DFT results

[DFT-HSE06] AgCuIn2S4 [I-42m], +3.38% shear strain between [001] and [110]: strong-absorption onset (α = 10 μm⁻¹) = 2.934 eV, reflectance at 589 nm = 19.30 %, 589 nm refractive index = 2.549, k (589 nm) = 0.199, 193 nm refractive index = 2.450, k (193 nm) = 1.282
[DFT-r2SCAN] Cu₃VS₃Te [R3m]: ΘD (elastic) = 287.1 K